Simulation summary

[r2SCAN] indium copper oxide In₂CuO₄ (space group I4/mmm): formation energy = -1.05 eV/atom